Task: estimate the PET-MAD-S 1.6 (machine-learned potential) result for CN₂Nb₃Ti (space group #44).
Answer: V/N 12 Å³/atom